First-principles data

According to rev-vdW-DF2//r2SCAN+rVV10, the removal of one surface atom as IrF6(g) on Ir(111), with a quarter layer of O in fcc hollows (2×2), after adsorbing 15.7 F per nm² (1.02 nm² cell) (remark: not checked against measurements; a rebuilt layer, which a real surface needn't reach; an upper bound) has an energy required for removal at the least strongly held site found, any ligands being taken from the surface of 2.61 eV.
At the ωB97M-V//ωB97X-D3(BJ) level, the gas-phase dissociative electron attachment e⁻ + Pd(NH2)(acac) → Pd(NH2)⁻ + acac (acac: acetylacetonato) (remark: not checked against measurements) shows a 0 K thermochemical limit for the reaction of 1.75 eV.
According to r2SCAN on HSE06 geometries, Ge on Si's site next to S on O's site in alpha-quartz SiO2 (P3221) (charge +1, spin 1/2, about C1 symmetry, nucleus: O with 2 Si at 1.62 Å, 3.31 Å from the atom with the most spin) (remark: in a test radical the isotropic part was over 25% off the all-electron value) has a Fermi contact hyperfine coupling a_iso of ¹⁷O of -6.26 MHz and a uniaxial hyperfine constant b of the oxygen-17 nucleus (A∥ = a + 2b) of -2.53 MHz.
At the hybrid DFT (HSE06) level, interstitial C near the interface of nitrided SiO2 on 4H-SiC(11-20) (0.1 Å into the amorphous SiO2 from interface 2, bonded to 1 H + 1 N + 1 Si at charge +2, bonded to 1 O + 2 Si at charge -2) (remark: one site in one model; the defect moves or rebonds away from this site) shows a total spin magnetic moment (q = +1) of 1 μ_B, a length of the shortest bond formed by the C atom, with H, charge state +1 of 1.098 Å, an IAO charge on the carbon atom (q = +1) of -0.41 e and a largest Hirshfeld atomic magnetic moment, on C, in charge state +1 of 0.29 μ_B.